First-principles data

* [Au(C2HO4)(H2O)](aq), linear, singlet, ligand bound by 1 carboxyl O, protonated at carboxyl O; ligand, in any protonation state: oxalate: ωB97M-V/SMD//B3LYP-D4 with no outer waters ligand carboxyl O–Au Wiberg bond order 0.37, Wiberg bond index for Au–O(aqua) 0.30